compound; space group; system; method; result
NbLa₂LiO₆; P2₁/c; +1.2% (001) biaxial strain; r²SCAN; "energy relative to the unstrained cell 1.621 meV/atom; mean in-plane stress, positive in tension 1.874 GPa"
TiSrN₂O₈; C2/c; (100) plane strained biaxially by -3.6%, remaining dimensions unchanged; r²SCAN; "energy relative to the unstrained cell 25.21 meV/atom; mean in-plane stress, positive in tension -9.693 GPa"
rock-salt ZnO; Fm-3m; -1.5% uniaxial strain along [111], other dimensions held; r²SCAN; "energy relative to the unstrained cell 2.212 meV/atom; uniaxial stress, positive in tension -4.897 GPa"
Ti₂PbBaO₆; Amm2; +2.4% [010] uniaxial strain; GGA-PBEsol; "energy relative to the unstrained cell 4.405 meV/atom; uniaxial stress, positive in tension 4.747 GPa"